Calculated properties

r²SCAN+rVV10 run on amorphous SiO2 with a surface OH density of 4.1 nm⁻², O atom (in a molecule with no bond to the surface; bonded to H and C; donating an H bond to O) of intact adsorbed CF3COOH, adsorbate coverage of 0.69 per nm² (remark: one small patch, and a learned potential made the glass; the surface is metastable, as it has a lower form) finished: oxygen–hydrogen bond length = 1.00 Å, oxygen–carbon bond length = 1.31 Å, H-to-acceptor separation in the H bond donated to oxygen = 1.70 Å, height h above the top non-H atom of the adsorbate-free slab = -0.8 Å